Simulation summary

[DD-r2SCAN] gallium nitride, complex formed by cadmium on the gallium site and silicon on the gallium site, energetically preferred configuration in each charge state (remark: not checked against measurements): V_rel (q = 0) = 2.9 Å3, strain derivative of the formation energy in charge state 0 under tensile biaxial strain in the (001) plane = -69 meV/%, minimum ∂E_form/∂ε over orientations, uniaxial tension along [100] with lateral relaxation, charge state 0 = -39 meV/%, rate of change of the formation energy with uniaxial-stress tensile strain along [100], q = 0, highest value over orientations = -14 meV/%